First-principles data

ωB97M-V//ωB97X-D3(BJ) gives the gas-phase dissociative electron attachment e⁻ + As(tBu)Cl2 → AsCl2 + tBu⁻ (remark: not checked against measurements) a thermochemical reaction threshold ΔE(0 K) of 2.61 eV.
PBE0-D3(BJ)//ωB97X-D3(BJ) predicts that the gas-phase dissociative ionization e⁻ + GaMe2(OiPr) → GaMe2 + OiPr⁺ (rearranged) + 2 e⁻ (remark: not checked against measurements) has a thermochemical reaction threshold ΔE(0 K) of 9.59 eV.
B2GP-PLYP-D3(BJ)//ωB97X-D3(BJ) predicts that the gas-phase dissociative ionization e⁻ + GaH(NEtMe) → Ga(NEtMe) + H⁺ + 2 e⁻ (remark: not checked against measurements) has a thermochemical reaction threshold ΔE(0 K) of 14.82 eV.
B2GP-PLYP-D3(BJ)//ωB97X-D3(BJ) gives the process BI(g) + e⁻ → B⁺(g) + I(g) + 2e⁻ (remark: not checked against measurements) a thermochemical reaction threshold ΔE(0 K) of 11.77 eV.